HSE06 gives palladium nickel arsenide (PdNiAs) (P-62m, no. 189) a mean atomic volume of 14 A^3/atom. rev-vdW-DF2 predicts that N (C2/c, no. 15) (+2% [001] uniaxial strain) has a mean atomic volume of 21 A^3/atom. HSE06 predicts that Hf4AlPC2 (P-6m2) has a mean atomic volume of 16 A^3/atom. BEEF-vdW gives the Ba-Zn compound BaZn (Cmcm, no. 63) a mean atomic volume of 36 A^3/atom.